DFT results

- niobium oxydibromide in C2, atomically thin sheet, 1 layer: HSE06+D3 cleavage energy 0.17 J/m²
- BiSbTe3 in R3m, atomically thin sheet, 1 layer: PET-OMat-S+D3(BJ) (machine-learned potential) cleavage energy 0.39 J/m²
- FePd2O6 in P-31m, sheet, 3 layers: r2SCAN+rVV10 (remark: doubtful) cleavage energy 0.49 J/m²
- Pt2Se3Te in P21/m, atomically thin sheet, 1 layer: rVV10 cleavage energy 0.61 J/m²